## Sn-substituted Si<sub>3</sub>Ge (P-4m2, 1.04% of Si atoms replaced, dopant density 3.8×10²⁰ cm⁻³), ordered alloy, periodic array of neutral dopants, site beside 2 Si and 2 Ge, at the undoped r2SCAN lattice, site symmetry mm2
DFT-r2SCAN results
remark: not checked against measurements; another form is close in energy, and other methods may prefer it
fractional change in the c lattice constant if the supercell were relaxed: 0.154 %
lattice strain perpendicular to the c axis upon cell relaxation: 0.153 %
doping-induced linear strain coefficient β (ε = βN): 4.08 Å^3
calculated E<sub>g</sub>(strained) − E<sub>g</sub>(unstrained) for the dopant-induced lattice strain alone: 0.010 eV